{"formula": "SnZnCu2S2Se2", "sg": "P1, no. 1", "case": "P1 site ordering, fraction of unlike pairs = 50%", "xc": "vdW-DF-cx", "remark": "doubtful: it includes the strain energy of another functional's geometry", "energy relative to the C2 order [meV/atom]": 3.844}
{"formula": "SnCdCu2S2Se2", "sg": "P1, no. 1", "case": "P1 site ordering, fraction of unlike pairs = 67%", "xc": "DFT-LDA", "remark": "doubtful: it includes the strain energy of another functional's geometry", "energy relative to the C2 order [meV/atom]": 1.766}
{"formula": "KAlSeS", "sg": "P-1", "case": "P-1 order with 71% unlike pairs", "xc": "TM", "remark": "doubtful: it includes the strain energy of another functional's geometry", "energy relative to the C2 order [meV/atom]": 0.182}
{"formula": "La2Co2PbGe3Si2", "sg": "Iba2", "xc": "DFT-LDA", "remark": "doubtful: it includes the strain energy of another functional's geometry", "energy relative to the C2 order [meV/atom]": -2.345}
{"formula": "Zn2Ge2PAs3", "sg": "Fmm2, no. 42", "xc": "DFT (PBEsol)", "energy relative to the C2 order [meV/atom]": 23.70}
{"formula": "Zn2Si2PSb2As", "sg": "P1, no. 1", "case": "P1 site ordering, fraction of unlike pairs = 50%", "xc": "rMS-RPBEl", "remark": "doubtful: it includes the strain energy of another functional's geometry", "energy relative to the C2 order [meV/atom]": -3.361}
{"formula": "Ag2Al2STe3", "sg": "Pc", "case": "P1 order with 42% unlike pairs", "xc": "DFT-LDA", "remark": "doubtful: it includes the strain energy of another functional's geometry", "energy relative to the C2 order [meV/atom]": 11.10}
{"formula": "GaInLi2Se2Te2", "sg": "P1, no. 1", "xc": "DFT (PBEsol)", "energy relative to the C2 order [meV/atom]": 39.29}
{"formula": "ScYN2", "sg": "R-3m, no. 166", "xc": "r2SCAN meta-GGA", "energy relative to the C2 order [meV/atom]": -7.479}
{"formula": "As2SO2", "sg": "P1", "case": "P1 order with 67% unlike pairs", "xc": "RPA@r2SCAN", "energy relative to the C2 order [meV/atom]": -9.611}
{"formula": "Li2Al2SeS3", "sg": "P1", "case": "P1 order with 58% unlike pairs", "xc": "optB88-vdW", "remark": "doubtful: it includes the strain energy of another functional's geometry", "energy relative to the C2 order [meV/atom]": 73.04}
{"formula": "InYCl6", "sg": "C2/c, no. 15", "xc": "HSE06+D3(BJ)", "remark": "doubtful: it includes the strain energy of another functional's geometry", "energy relative to the C2 order [meV/atom]": -5.246}